{"compound": "V", "space_group": "Im-3m", "system": "O trapped at a vacancy, O next to 5 V, including the vacancy's formation, O taken from O2 gas", "method": "RPBE on rescaled r²SCAN geometries", "remark": "not checked against measurements; run without spin, though r2SCAN would give the crystal moments", "energy of solution ΔE_sol (ZPE not included) [eV]": -1.93, "energy of dissolution (r2SCAN ZPVE included) [eV]": -1.88}
{"compound": "RuAl", "space_group": "Pm-3m", "system": "O trapped at a vacancy of Ru, O next to 2 Al and 3 Ru, including the vacancy's formation, O taken from O2 gas, removed Ru referred to the pure element", "method": "PBEsol on rescaled r²SCAN geometries", "remark": "not checked against measurements", "energy of solution ΔE_sol (ZPE not included) [eV]": 0.04, "energy of dissolution (r2SCAN ZPVE included) [eV]": 0.08}
{"compound": "low-density amorphous SiO2", "system": "one HCl molecule, lowest-energy site in one cell, centered 3.22 Å from the nearest atom of the pristine glass, shortest contact H–O 1.97 Å", "method": "PBE0-D3(BJ) on r²SCAN+rVV10 geometries", "remark": "not checked against measurements; the glass is a bond-switching model", "incorporation energy relative to the isolated gas species (negative if bound) [eV]": -0.45}
{"compound": "nickel monosilicide", "space_group": "Pnma", "system": "interstitial Ge atom", "method": "optB86b-vdW on r²SCAN geometries", "remark": "not checked against measurements; it pushes an atom of Si off its site", "dissolution energy of Ge, referenced to bulk Ge [eV]": 3.30}
{"compound": "an extra Ru atom in hydrogenated amorphous silicon carbonitride (SiCN:H) with 39% H", "system": "charge -1, Fermi level at mid-gap, mean over cells' lowest sites", "method": "PBEsol on r²SCAN geometries", "remark": "not checked against measurements; the glass is a bond-switching model; this method may prefer other sites", "dissolution energy relative to bulk Ru [eV]": 3.11, "solution energy with a gas-phase Ru atom as reference [eV]": -4.65}
{"compound": "MoP", "space_group": "P-6m2", "system": "Co on Mo's site", "method": "r²SCAN", "remark": "not checked against measurements", "defect formation energy of dissolved Co, chemical potentials fixed by bulk Co and bulk Mo [eV]": 1.65}
{"compound": "BPSG dielectric containing three boron and two phosphorus atoms per 14 silicon atoms (represented by Si28B6P4O75)", "system": "one CO molecule, most favorable site in one cell, center to nearest glass atom 2.84 Å before insertion, shortest contact after insertion 2.89 Å for O–O", "method": "rev-vdW-DF2 on r²SCAN+rVV10 geometries", "remark": "not checked against measurements; the glass is a bond-switching model", "incorporation energy relative to the isolated gas species (negative if bound) [eV]": -0.23}
{"compound": "excess Sb atom in non-crystalline SiO2", "system": "total charge +1, EF halfway between the band edges, sample mean over cells with the metal at each cell's lowest-energy site", "method": "DD-PBE0 on r²SCAN geometries", "remark": "not checked against measurements; a learned potential made the glass", "solution energy with a gas-phase Sb atom as reference [eV]": 0.16}